Task: estimate the DFT (PBEsol) result for trigonal Co3AlFe2 (P-3m1, trigonal).
Answer: magnetic moment 1.63 μB per atom

Q: What does r2SCAN meta-GGA give for trigonal PdTeSe (P3m1, trigonal)?
A: The cell parameter a is 3.927 Å and the unit-cell edge length c is 5.046 Å.

Q: What does PET-MAD-S 1.6+D3(BJ) (machine-learned potential) give for a sheet of rhombohedral TlGaGe2Te2 (R3m, rhombohedral) (2 monolayers)?
A: The cleavage energy Ecl is 0.29 J/m^2.

Task: estimate the DFT (PBE) result for Sb incorporated on the Te sublattice (Sb(Te)) (site 3 of 3) in trigonal WMoSeTe3 (P3m1, trigonal) (substituted fraction x = 1/12).
Answer: calculated max. energy gap near EF 0.548 eV and calculated HOMO-LUMO gap 0.000 eV